Ge(111), with one H on each top Ge atom, Hf atom (in C6H18HfN3; bonded to 3 N, and to Ge of the surface) of the adsorbed product of the step Ge-H* + Hf(NMe2)4 → Ge-Hf(NMe2)3* + HNMe2, coverage 0.80 per nm² | r²SCAN on r²SCAN+rVV10 geometries (remark: the product may have lower forms) | Bader charge on Hf in the ground state 2.15 e
α-cristobalite SiO2(101) with 4.9 single silanols per nm², band of the Si-O stretch of OH bonded to Si (mixed with the bend of OH bonded to Si; motion of the slab's own bonds; 5 modes per cell) at the reacting site before the step O-SiMe3* + SiCl4 → O-SiCl3* + SiMe3Cl (earlier: SiMe3(NMe2) binds at O-H and loses NMe2 as HNMe2), 1.6 nm² cell | r²SCAN+rVV10 (remark: such values missed their lab check in r2SCAN+rVV10) | intensity-weighted band center in the harmonic approximation 920 1/cm | harmonic frequency of the deuterated isotopologue (D replacing H) 902 1/cm
beta-gallia, Zn_Ga–H_i, Ga site type: 4 × O at mean 1.84 Å, spin polarization 1 μB at q = +1 and 0 μB at q = 0 | DFT-r2SCAN (remark: this method missed its lab check) | (0/+1) thermodynamic transition level above the valence band edge 0.04 eV | (0/+1) thermodynamic transition level below the conduction band edge 2.99 eV
α-aluminium oxide, point defect Co_Al, spin-polarized, total moment 2 μB at charge state 0 and 3 μB at charge state -1, not the lowest-energy structure but a metastable one at charge state 0 | DFT-HSE06 (remark: a lower electronic state was found; such values missed their lab check) | reorganisation energy λ for q = 0, starting at the q = -1 equilibrium geometry 1.32 eV | electron–phonon coupling strength (Huang–Rhys factor) in charge state 0, from the geometry of charge state -1 19 | 1D effective phonon energy ħΩ, charge 0, 0/-1 CCD 59 meV | reorganisation energy λ for q = -1, starting at the q = 0 equilibrium geometry 1.41 eV | electron–phonon coupling strength (Huang–Rhys factor) in charge state -1, from the geometry of charge state 0 22 | 1D effective phonon energy ħΩ, charge -1, 0/-1 CCD 56 meV